DFT (PBE) gives a neutral native magnesium interstitial (Mgᵢ) in trigonal MgZnSSe in P3m1, No. 156 (calculated in a cell of 36 atoms) a maximum change in position of a host atom of 2.560 Å. r2SCAN meta-GGA gives a neutral native magnesium interstitial (Mgᵢ) in triclinic magnesium titanium oxide MgTiO₃ in P1̄, No. 2 (calculated in a cell of 30 atoms) a maximum change in position of a host atom of 0.752 Å. DFT-LDA gives a neutral native aluminum interstitial (Alᵢ) in wurtzite AlAs (calculated in a cell of 48 atoms) a maximum change in position of a host atom of 0.108 Å. r2SCAN meta-GGA gives a neutral native tantalum interstitial (Taᵢ) in tetragonal TaSTe in I4̄m2, No. 119 (calculated in a cell of 24 atoms) a maximum change in position of a host atom of 0.268 Å. DFT (PBEsol) gives a neutral native oxygen interstitial (Oᵢ) in wurtzite BeO (calculated in a cell of 36 atoms) a maximum change in position of a host atom of 0.680 Å. DFT (PBEsol) predicts that a neutral native aluminum interstitial (Alᵢ) in trigonal Zr₄Al₂CN in P3̄m1, No. 164 (calculated in a cell of 32 atoms) has a maximum change in position of a host atom of 1.808 Å. DFT (PBEsol) gives a neutral native tin interstitial (Snᵢ) in rhombohedral titanium tin sulfide TiSn₃S₈ in R3̄m, No. 166 (calculated in a cell of 24 atoms) a maximum change in position of a host atom of 0.303 Å. DFT (PBEsol) predicts that a neutral native tungsten interstitial (Wᵢ) in trigonal tungsten molybdenum carbide WMoC in P3m1, No. 156 (calculated in a cell of 27 atoms) has a maximum change in position of a host atom of 2.177 Å. r2SCAN meta-GGA predicts that a neutral native arsenic interstitial (Asᵢ) in trigonal GaAlPAs in P3m1, No. 156 (calculated in a cell of 36 atoms) has a maximum change in position of a host atom of 1.124 Å. DFT (PBEsol) predicts that a neutral native magnesium interstitial (Mgᵢ) in B4 MgO (calculated in a cell of 36 atoms) (remark: doubtful: the result may have an error that comes from the set-up or the analysis) has a maximum change in position of a host atom of 1.867 Å. DFT (PBE) predicts that neutral antisite silicon on the carbon sublattice (SiC) in rhombohedral SnSi₃CGe₃ in R3m, No. 160 (calculated in a cell of 32 atoms) has a maximum change in position of a host atom of 0.358 Å. DFT (PBEsol) gives a neutral O interstitial in MgCrO4 in Cmcm (36-atom cell) a maximum change in position of a host atom of 0.360 Å. r2SCAN meta-GGA gives a neutral interstitial oxygen atom (Oᵢ) in L10 PdPt (calculated in a cell of 32 atoms) a maximum change in position of a host atom of 0.285 Å. DFT (PBEsol) predicts that a neutral native scandium interstitial (Scᵢ) in rhombohedral scandium indium aluminum oxide Sc₂InAlO₆ in R3, No. 146 (calculated in a cell of 40 atoms) has a maximum change in position of a host atom of 0.752 Å. DFT (PBEsol) predicts that a neutral native sulfur interstitial (Sᵢ) in triclinic gallium aluminum sulfide GaAlS₃ in P1̄, No. 2 (calculated in a cell of 30 atoms) has a maximum change in position of a host atom of 1.004 Å. DFT (PBEsol) gives a neutral native antimony interstitial (Sbᵢ) in trigonal InGa₂AsSb₂ in P3m1, No. 156 (calculated in a cell of 24 atoms) a maximum change in position of a host atom of 2.122 Å. DFT-LDA gives a neutral interstitial hydrogen atom (Hᵢ) in orthorhombic GeSi₄C in Imm2, No. 44 (calculated in a cell of 30 atoms) a maximum change in position of a host atom of 0.923 Å. DFT (PBEsol) predicts that neutral antisite carbon on the boron sublattice (CB) in orthorhombic BC₂As in Pmm2, No. 25 (+1% biaxial strain in the (100) plane, 32-atom supercell) has a maximum change in position of a host atom of 0.064 Å. r2SCAN meta-GGA gives a neutral native aluminum interstitial (Alᵢ) in orthorhombic intermetallic Hf₂Al₃ in Fdd2, No. 43 (calculated in a cell of 30 atoms) a maximum change in position of a host atom of 0.955 Å. r2SCAN+D3(BJ) predicts that a neutral native selenium interstitial (Seᵢ) in trigonal zirconium tantalum tin selenide ZrTaSnSe₆ in P3m1, No. 156 (calculated in a cell of 36 atoms) has a maximum change in position of a host atom of 1.182 Å. DFT (PBEsol) gives a neutral O interstitial in LaYO3 in P3m1 (30-atom cell) a maximum change in position of a host atom of 0.707 Å. PBE+D3(BJ) gives a neutral native sulfur interstitial (Sᵢ) in trigonal NbWSSe₃ in P3m1, No. 156 (calculated in a cell of 24 atoms) a maximum change in position of a host atom of 1.202 Å. DFT (PBEsol) gives a neutral native magnesium interstitial (Mgᵢ) in orthorhombic magnesium zinc oxide MgZnO₂ in Cmmm, No. 65 (calculated in a cell of 32 atoms) a maximum change in position of a host atom of 1.241 Å. PBE+D3(BJ) predicts that a neutral interstitial oxygen atom (Oᵢ) in β-ZrNCl (calculated in a cell of 24 atoms) has a maximum change in position of a host atom of 0.844 Å. DFT (PBEsol) predicts that a neutral interstitial carbon atom (Cᵢ) in Ba-I (calculated in a cell of 32 atoms) has a maximum change in position of a host atom of 0.505 Å. DFT (PBE) gives a neutral vacancy on the oxygen sublattice (v_{O}) (next to 1 V) in tetragonal aluminum hafnium vanadium oxide AlHf₂VO₈ in I4̄, No. 82 (calculated in a cell of 24 atoms) a maximum change in position of a host atom of 0.346 Å. DFT (PBEsol) predicts that a neutral vacancy on the germanium sublattice (VGe) (site 5 of 6) in trigonal Ge₃C in P3m1, No. 156 (calculated in a cell of 32 atoms) has a maximum change in position of a host atom of 0.486 Å. DFT (PBE) gives a neutral native zirconium interstitial (Zrᵢ) in orthorhombic hafnium zirconium titanium oxide HfZrTi₂O₈ in Pmm2, No. 25 (calculated in a cell of 24 atoms) a maximum change in position of a host atom of 0.888 Å. r2SCAN meta-GGA gives a neutral native aluminum interstitial (Alᵢ) in trigonal Al₃As₂Sb in P3m1, No. 156 (calculated in a cell of 24 atoms) a maximum change in position of a host atom of 0.150 Å. PBE+D3(BJ) gives a neutral interstitial copper atom (Cuᵢ) in trigonal hafnium zirconium selenide HfZrSe₄ in P3̄m1, No. 164 (calculated in a cell of 24 atoms) a maximum change in position of a host atom of 0.031 Å. r2SCAN meta-GGA predicts that a neutral O interstitial in AlB2-type YB2 in P6/mmm (24-atom cell) has a maximum change in position of a host atom of 0.427 Å. DFT (PBE) predicts that a neutral native tin interstitial (Snᵢ) in tetragonal Ge₃Sn in P4̄m2, No. 115 (calculated in a cell of 32 atoms) has a maximum change in position of a host atom of 1.717 Å.